DFT results

At the SevenNet-l3i5 (machine-learned potential) level, Ta5Sb (P-62m, No. 189) (remark: doubtful) shows a ΔE relative to P2/m of 41.53 meV per atom.